Computed values

compound	system	functional	remark	initial-state In 1s core-level binding energy shift relative to the In average in the defect-free film [eV]	initial-state In 1s core-level shift (CLS) from the same atom's binding energy in the pristine structure [eV]
amorphous InGaZnO4 of low density (5.53 g/cm³)	In atom (bonded to 6 O; to 5 O without the defect; 3.80 Å from the defect) at interstitial H (charge -1; as H on metal; nearest metals Ga at 1.6 Å, Zn at 1.7 Å, Ga at 3.1 Å, Ga at 3.1 Å and Ga at 3.1 Å)	r²SCAN	not checked against measurements; a learned potential made the glass; usually not the lowest form at this charge; without the cell's charged background, about 0.2 eV higher per unit of positive charge; with the core hole its sign may differ	-0.18	0.12